Calculated properties

Formula & Symmetry & Method & Result \\
\hline
InCoHf3 & P2_1/m, monoclinic & r2SCAN & plasma energy ħω_p 2.93 eV; square root of the mean-square Fermi velocity 3.05 ×10⁵ m/s; bulk resistivity × electron mean free path 19.0 ×10⁻¹⁶ Ω m²; min. plasma freq. 1.72 eV; maximum Drude plasma frequency 4.01 eV; best-axis ρλ 10.6 ×10⁻¹⁶ Ω m² \\
Ba3InSi & C2/m & r2SCAN & log-log slope of magnetic moment versus volume 0.40; modulus of hydrostatic compression 15.3 GPa \\
Ir4RhLa2Ge3 & P-4m2, tetragonal & r2SCAN & per-atom electron population of the occupied Ir(5d) states 8.0; normalized first moment of the occupied Ir 5d projected density of states about E_F -3.04 eV; per-atom electron population of the occupied Ge(4s) states 1.4; normalized first moment of the occupied Ge 4s projected density of states about E_F -9.49 eV; per-atom electron population of the occupied Ge(4p) states 2.8; normalized first moment of the occupied Ge 4p projected density of states about E_F -4.06 eV \\
MoNp2Na3N6 & C2/m, monoclinic & r2SCAN & E(VB) − E(VB−1) in the spin channel of the valence-band maximum 0.09 eV \\
V3CrPt12 & P4/mmm & r2SCAN & per-atom electron population of the occupied V(3d) states 3.7; normalized first moment of the occupied V 3d projected density of states about E_F -2.24 eV; per-atom electron population of the occupied Cr(3d) states 4.9; normalized first moment of the occupied Cr 3d projected density of states about E_F -1.96 eV; per-atom electron population of the occupied Pt(5d) states 8.9; normalized first moment of the occupied Pt 5d projected density of states about E_F -3.85 eV \\
IrYLa2 & Pnma, orthorhombic & r2SCAN & magnetic moment at the La site 0.05 Bohr magnetons; magnetic moment at the Y site 0.05 Bohr magnetons \\
Be2K2O3 & P2_1/c, monoclinic & r2SCAN & r2SCAN band gap without spin-orbit coupling 4.13 eV \\
C10H8CaO11Zn & P2/c & r2SCAN+rVV10 & electron effective mass at 15° from [10−1] 1.3 m₀; electron effective mass at 21° from [101] 3.1 m₀ \\
TaPaTl2O8 & Cmmm, orthorhombic & r2SCAN & electron effective mass along a 0.34 m₀; electron effective mass along [010] 0.46 m₀; conduction-band effective mass along c 0.48 m₀ \\
TiCuKS3 & P2_1/m, monoclinic & r2SCAN & main component V_zz of the EFG tensor at K -1.46 ×10²¹ V/m²; K-site field-gradient asymmetry parameter 0.53; K quadrupolar coupling constant C_Q (absolute value) 2.13 MHz; K NQR frequency ν_NQR (highest line) 1.11 MHz; main component V_zz of the EFG tensor at Cu 1.52 ×10²¹ V/m²; Cu-site field-gradient asymmetry parameter 0.39 \\
Swarts reagent & Pnma, orthorhombic & r2SCAN+rVV10 shifted to the HSE06 gap & photon energy at which the direct absorption coefficient reaches 1 μm⁻¹ 6.30 eV; computed absorption onset energy minus bandgap 0.01 eV; photon energy at which the direct absorption coefficient reaches 10 μm⁻¹ 6.40 eV; direct absorption coefficient at 589 nm 0.00 per μm; ideal solar cell efficiency η (thickness L = 0.5 μm, direct absorption) 0.0 % \\
Ba2CuAs2O8 & P-1, triclinic & r2SCAN+U & Cu quadrupolar coupling constant C_Q (absolute value) 42.8 MHz; Cu NQR frequency ν_NQR (highest line) 21.4 MHz; main component V_zz of the EFG tensor at As -6.55 ×10²¹ V/m²; As-site field-gradient asymmetry parameter 0.57; As quadrupolar coupling constant C_Q (absolute value) 49.2 MHz; As NQR frequency ν_NQR (highest line) 25.9 MHz \\